Computed values

PBEsol with a finer k-mesh on r²SCAN+rVV10 geometries predicts that a zero-bias junction of FE ZrO₂(001) (Pca2_1) with Ti-terminated TiN(111) on both sides (8 cation planes thick, rock-salt TiN strained to fit the film, abrupt single-domain model, polarization counted from cubic fluorite, with 1/2 O added for each outermost cation at its top interface, polarized away from the top interface) (remark: the same calculation in HSE06 missed its lab check; a band edge is near the Fermi level in r2SCAN+rVV10, so carriers may spill into the film; electrons in the film probably pin an interface's barrier) has an electron barrier (interface that the polarization points away from) of 0.49 eV, an electron barrier (interface that the polarization points toward) of 0.24 eV, a hole barrier (interface that the polarization points away from) of 3.37 eV and a hole barrier (interface that the polarization points toward) of 3.62 eV.
r²SCAN+rVV10 gives a shorted capacitor of polar (Pca21) Hf0.5Zr0.5O2 (111) between Pt(111) electrodes (6 cation planes thick, ordered alloy, fcc Pt strained to fit the film, abrupt single-domain model, polarization counted from cubic fluorite, with 1/2 O removed and 1/2 N added for each outermost cation at its top interface, polarized away from the top interface) (remark: the same calculation in HSE06 missed its lab check) an electron barrier (interface that the polarization points away from) of 2.06 eV, an electron barrier (interface that the polarization points toward) of 2.31 eV, a hole barrier (interface that the polarization points away from) of 2.54 eV and a hole barrier (interface that the polarization points toward) of 2.29 eV.
TASK on r²SCAN+rVV10 geometries gives a PbZr₀.₅Ti₀.₅O₃(001) thin-film capacitor (polar tetragonal P4mm phase) with Rh-terminated RhAl(001) electrodes at zero bias (short circuit) (16 cation planes thick, ending in (Zr,Ti)O2 below and PbO above, ordered alloy, CsCl-type RhAl strained to fit the film, abrupt single-domain model, polarized away from the top interface) (remark: the same calculation in HSE06 missed its lab check; the electrode is strained by up to 5.2%; a band edge is near the Fermi level in r2SCAN+rVV10, so carriers may spill into the film) an electron barrier (interface that the polarization points away from) of 1.85 eV, an electron barrier (interface that the polarization points toward) of 0.12 eV, a hole barrier (interface that the polarization points away from) of 1.58 eV and a hole barrier (interface that the polarization points toward) of 3.31 eV.
LDA on r²SCAN+rVV10 geometries predicts that a zero-bias junction of FE Hf₀.₅Zr₀.₅O₂(001) (Pca2_1) with Ta-terminated TaN(111) on both sides (8 cation planes thick, ordered alloy, rock-salt TaN strained to fit the film, abrupt single-domain model, polarization counted from cubic fluorite, with 1 O removed for each outermost cation at its top interface, polarized away from the top interface) (remark: the same calculation in HSE06 missed its lab check) has an electron barrier (interface that the polarization points away from) of 1.21 eV, an electron barrier (interface that the polarization points toward) of 1.55 eV, a hole barrier (interface that the polarization points away from) of 2.79 eV and a hole barrier (interface that the polarization points toward) of 2.45 eV.
r²SCAN+rVV10 gives a shorted capacitor of wurtzite Al0.67Sc0.33N (0001) between Mo(110) electrodes (8 cation planes thick, ordered alloy with zigzag chains of the rarer cation, bcc Mo strained to fit the film, abrupt single-domain model, with Al in place of the metal of the electrode's first plane at its top interface, polarized away from the top interface) (remark: the same calculation in HSE06 missed its lab check; an electrode reconstructed) an electron barrier (interface that the polarization points away from) of 0.74 eV, an electron barrier (interface that the polarization points toward) of 1.47 eV, a hole barrier (interface that the polarization points away from) of 2.68 eV and a hole barrier (interface that the polarization points toward) of 1.94 eV.
RPBE on r²SCAN+rVV10 geometries predicts that the NiSi₂/Al₀.₈₆B₀.₁₄N/NiSi₂ stack in short circuit ((0001)-oriented wurtzite film, Si-terminated (111) electrodes) (8 cation planes, ordered alloy with zigzag chains of the minority cation, fluorite-type NiSi₂ strained to the film, abrupt single-domain model) (remark: the same calculation in HSE06 missed its lab check; the electrode is strained by up to 5.8%; an electrode reconstructed) has an electron barrier (interface that the polarization points away from) of 1.83 eV, an electron barrier (interface that the polarization points toward) of 2.47 eV, a hole barrier (interface that the polarization points away from) of 2.78 eV and a hole barrier (interface that the polarization points toward) of 2.15 eV.
spin-polarized r²SCAN+rVV10 on geometries relaxed without spin gives a short-circuited Pd(110)/wurtzite Al₀.₆₇Sc₀.₃₃N(0001)/Pd(110) capacitor (8-cation-layer monodomain film, zigzag-chain ordering of the minority cation, abrupt interfaces, face-centered cubic palladium strained to match) (remark: the same calculation in HSE06 missed its lab check; the electrode is strained by up to 5.6%; an electrode reconstructed) an electron barrier (interface that the polarization points away from) of 2.22 eV, an electron barrier (interface that the polarization points toward) of 1.43 eV, a hole barrier (interface that the polarization points away from) of 0.82 eV and a hole barrier (interface that the polarization points toward) of 1.61 eV.
RPBE on r²SCAN+rVV10 geometries predicts that a shorted capacitor of wurtzite Al0.67Sc0.33N (0001) on Pt(111) and under Zr-ended ZrN(111) (8 cation planes thick, ordered alloy with zigzag chains of the rarer cation, fcc Pt and rock-salt ZrN strained to fit the film, abrupt single-domain model, polarized toward the top interface) (remark: the same calculation in HSE06 missed its lab check) has an electron barrier (interface that the polarization points away from) of 1.48 eV, an electron barrier (interface that the polarization points toward) of 0.31 eV, a hole barrier (interface that the polarization points away from) of 1.19 eV and a hole barrier (interface that the polarization points toward) of 2.35 eV.
TASK on r²SCAN+rVV10 geometries gives a short-circuited Ir(111)/Hf₀.₅Zr₀.₅O₂(111)/Ir(111) capacitor with the film in the ferroelectric Pca2_1 phase (6 cation planes thick, ordered alloy, fcc Ir strained to fit the film, abrupt single-domain model, polarization counted from cubic fluorite, with 1/2 F added for each outermost cation at its top interface, polarized toward the top interface) (remark: the same calculation in HSE06 missed its lab check) an electron barrier (interface that the polarization points away from) of 2.65 eV, an electron barrier (interface that the polarization points toward) of 2.96 eV, a hole barrier (interface that the polarization points away from) of 2.72 eV and a hole barrier (interface that the polarization points toward) of 2.42 eV.
PBEsol with a finer k-mesh on r²SCAN+rVV10 geometries predicts that a KNbO₃(001) thin-film capacitor (polar tetragonal P4mm phase) with Ir-terminated IrAl(001) electrodes at zero bias (short circuit) (16 cation planes thick, ending in NbO2 below and KO above, CsCl-type IrAl strained to fit the film, abrupt single-domain model, polarized toward the top interface, reached by spontaneous reversal from the opposite polarity) (remark: the same calculation in HSE06 missed its lab check; the electrode is strained by up to 6.1%; sensitive to the k-mesh; carriers spilled into the film in r2SCAN+rVV10, so barriers and fields reflect a pinned band edge, not the interface) has an electron barrier (interface that the polarization points away from) of 0.06 eV, an electron barrier (interface that the polarization points toward) of -0.16 eV, a hole barrier (interface that the polarization points away from) of 1.49 eV and a hole barrier (interface that the polarization points toward) of 1.71 eV.
TASK on r²SCAN+rVV10 geometries predicts that a shorted capacitor of polar (Pca21) Hf0.5Zr0.5O2 (001) on Ti-ended TiN(111) and under Mo(110) (8 cation planes thick, ordered alloy, rock-salt TiN and bcc Mo strained to fit the film, abrupt single-domain model, polarization counted from cubic fluorite, polarized toward the top interface) (remark: the same calculation in HSE06 missed its lab check) has an electron barrier (interface that the polarization points away from) of 1.27 eV, an electron barrier (interface that the polarization points toward) of 1.94 eV, a hole barrier (interface that the polarization points away from) of 4.08 eV and a hole barrier (interface that the polarization points toward) of 3.41 eV.
spin-polarized r²SCAN+rVV10 on geometries relaxed without spin predicts that a zero-bias junction of FE Hf₀.₅Zr₀.₅O₂(001) (Pca2_1) with N-terminated TiN(111) on both sides (8 cation planes thick, ordered alloy, rock-salt TiN strained to fit the film, abrupt single-domain model, polarization counted from cubic fluorite, with 1 O added for each outermost cation at its top interface, polarized away from the top interface) (remark: the same calculation in HSE06 missed its lab check; an electrode reconstructed; sensitive to spin) has an electron barrier (interface that the polarization points away from) of 3.68 eV, an electron barrier (interface that the polarization points toward) of 4.37 eV, a hole barrier (interface that the polarization points away from) of 0.95 eV and a hole barrier (interface that the polarization points toward) of 0.26 eV.
TASK on r²SCAN+rVV10 geometries gives a shorted metal/ferroelectric/metal capacitor with a tetragonal PbTiO₃ (001) film (space group P4mm) between a SrO-ended SrRuO₃(001) bottom contact and a Pt(001) top contact (17 cation planes, TiO₂-terminated, cubic perovskite SrRuO₃ and fcc Pt electrodes strained to the film, abrupt single-domain model, P down after spontaneous switching from P up) (remark: the same calculation in HSE06 missed its lab check; carriers spilled into the film in r2SCAN+rVV10, so barriers and fields reflect a pinned band edge, not the interface) an electron barrier (interface that the polarization points away from) of 0.94 eV, an electron barrier (interface that the polarization points toward) of -0.34 eV, a hole barrier (interface that the polarization points away from) of 1.56 eV and a hole barrier (interface that the polarization points toward) of 2.84 eV.
RPBE on r²SCAN+rVV10 geometries predicts that a shorted capacitor of tetragonal (P4mm) BaTiO3 (001) on SrO-ended SrRuO3(001) and under Ag(001) (17 cation planes thick, ending in TiO2, cubic perovskite SrRuO3 and fcc Ag strained to fit the film, abrupt single-domain model, polarized away from the top interface) (remark: the same calculation in HSE06 missed its lab check; sensitive to spin; carriers spilled into the film in r2SCAN+rVV10, so barriers and fields reflect a pinned band edge, not the interface) has an electron barrier (interface that the polarization points away from) of -0.05 eV, an electron barrier (interface that the polarization points toward) of 0.04 eV, a hole barrier (interface that the polarization points away from) of 1.96 eV and a hole barrier (interface that the polarization points toward) of 1.87 eV.
LDA on r²SCAN+rVV10 geometries predicts that a ferroelectric o-phase (Pca21) Hf₀.₅Zr₀.₅O₂ (001) layer between two grounded W (110) contacts (8 cation planes thick, ordered alloy, bcc W strained to fit the film, single domain, polarization counted from cubic fluorite, with Ge in place of all the outermost cations at its top interface, polarized toward the top interface) (remark: the same calculation in HSE06 missed its lab check; an interface reacted) has an electron barrier (interface that the polarization points away from) of 1.18 eV, an electron barrier (interface that the polarization points toward) of 1.17 eV, a hole barrier (interface that the polarization points away from) of 2.80 eV and a hole barrier (interface that the polarization points toward) of 2.81 eV.
TASK on r²SCAN+rVV10 geometries gives a shorted capacitor of tetragonal (P4mm) PbZr0.5Ti0.5O3 (001) between Ru(0001) electrodes (11 cation planes thick, ending in PbO, ordered alloy, hcp Ru strained to fit the film, single domain) (remark: the same calculation in HSE06 missed its lab check; an interface reacted) an electron barrier (interface that the polarization points away from) of 0.93 eV, an electron barrier (interface that the polarization points toward) of 1.64 eV, a hole barrier (interface that the polarization points away from) of 2.47 eV and a hole barrier (interface that the polarization points toward) of 1.76 eV.
HSE06 band edges on the r²SCAN+rVV10 line-up predicts that a ferroelectric o-phase (Pca21) ZrO₂ (001) layer between two grounded W (110) contacts (8 cation planes, bcc W electrodes strained to the film, abrupt interfaces, single domain, P relative to cubic fluorite, top interface with 1/2 O removed and 1/2 N added per outermost cation, P pointing toward the top interface) (remark: this method missed its lab check) has an electron barrier (interface that the polarization points away from) of 1.95 eV, an electron barrier (interface that the polarization points toward) of 1.75 eV, a hole barrier (interface that the polarization points away from) of 3.61 eV and a hole barrier (interface that the polarization points toward) of 3.81 eV.
HSE06 band edges on the r²SCAN+rVV10 line-up gives tetragonal (P4mm) PbTiO₃(001) sandwiched between short-circuited Au(001) electrodes (17-cation-plane film with PbO termination, fcc Au electrodes coherently strained to the film, sharp interfaces, single domain) (remark: this method missed its lab check; the electrode is strained by up to 5.7%) an electron barrier (interface that the polarization points away from) of 2.00 eV, an electron barrier (interface that the polarization points toward) of 0.89 eV, a hole barrier (interface that the polarization points away from) of 0.87 eV and a hole barrier (interface that the polarization points toward) of 1.99 eV.
TASK on r²SCAN+rVV10 geometries predicts that a shorted capacitor of polar (Pca21) HfO2 (111) between Ru(0001) electrodes (6 cation planes thick, hcp Ru strained to fit the film, abrupt single-domain model, polarization counted from cubic fluorite, with 1/2 F added for each outermost cation at its top interface, polarized toward the top interface) (remark: the same calculation in HSE06 missed its lab check) has an electron barrier (interface that the polarization points away from) of 2.69 eV, an electron barrier (interface that the polarization points toward) of 2.77 eV, a hole barrier (interface that the polarization points away from) of 3.20 eV and a hole barrier (interface that the polarization points toward) of 3.11 eV.
RPBE on r²SCAN+rVV10 geometries predicts that a shorted capacitor of wurtzite Al0.67Sc0.33N (0001) between Ru(0001) electrodes (8 cation planes thick, ordered alloy with zigzag chains of the rarer cation, hcp Ru strained to fit the film, abrupt single-domain model, with 1/3 N removed for each outermost cation at its top interface, polarized toward the top interface) (remark: the same calculation in HSE06 missed its lab check) has an electron barrier (interface that the polarization points away from) of 1.19 eV, an electron barrier (interface that the polarization points toward) of 0.71 eV, a hole barrier (interface that the polarization points away from) of 1.67 eV and a hole barrier (interface that the polarization points toward) of 2.15 eV.
LDA on r²SCAN+rVV10 geometries predicts that a zero-bias junction of FE Hf₀.₅Zr₀.₅O₂(001) (Pca2_1) with O-terminated RuO₂(100) on both sides (8 cation planes thick, ordered alloy, rutile RuO2 strained to fit the film, abrupt single-domain model, polarization counted from cubic fluorite, with 1/2 O removed and 1/2 F added for each outermost cation at its top interface, polarized away from the top interface) (remark: the same calculation in HSE06 missed its lab check; sensitive to spin) has an electron barrier (interface that the polarization points away from) of 2.65 eV, an electron barrier (interface that the polarization points toward) of 1.61 eV, a hole barrier (interface that the polarization points away from) of 1.32 eV and a hole barrier (interface that the polarization points toward) of 2.36 eV.
RPBE on r²SCAN+rVV10 geometries gives a shorted capacitor of polar (Pca21) HfO2 (001) between Zr-ended ZrB2(0001) electrodes (8 cation planes thick, AlB2-type ZrB2 strained to fit the film, abrupt single-domain model, polarization counted from cubic fluorite) (remark: the same calculation in HSE06 missed its lab check) an electron barrier (interface that the polarization points away from) of 1.08 eV, an electron barrier (interface that the polarization points toward) of 0.46 eV, a hole barrier (interface that the polarization points away from) of 3.45 eV and a hole barrier (interface that the polarization points toward) of 4.07 eV.
RPBE on r²SCAN+rVV10 geometries predicts that tetragonal (P4mm) PbTiO₃(001) sandwiched between short-circuited Ir(001) electrodes (16 cation-plane slab terminated by TiO₂ at the bottom and PbO at the top, Ir electrodes (fcc) strained in-plane to the film, abrupt interfaces, single domain, P down (toward the bottom interface)) (remark: the same calculation in HSE06 missed its lab check; carriers spilled into the film in r2SCAN+rVV10, so barriers and fields reflect a pinned band edge, not the interface) has an electron barrier (interface that the polarization points away from) of 0.61 eV, an electron barrier (interface that the polarization points toward) of -0.47 eV, a hole barrier (interface that the polarization points away from) of 1.11 eV and a hole barrier (interface that the polarization points toward) of 2.19 eV.
spin-polarized r²SCAN+rVV10 on geometries relaxed without spin predicts that a capacitor stack at 0 V (film: wurtzite Al₀.₈₆B₀.₁₄N (0001), both electrodes: N-terminated MoN (0001)) (MoN of NiAs structure type constrained to the film's in-plane cell, ordered alloy 8 cationic layers thick with minority cations along zigzag chains, one domain, sharp interfaces) (remark: the same calculation in HSE06 missed its lab check; the electrode is strained by up to 6.4%; an electrode reconstructed; sensitive to spin) has an electron barrier (interface that the polarization points away from) of 4.29 eV, an electron barrier (interface that the polarization points toward) of 2.88 eV, a hole barrier (interface that the polarization points away from) of 0.68 eV and a hole barrier (interface that the polarization points toward) of 2.09 eV.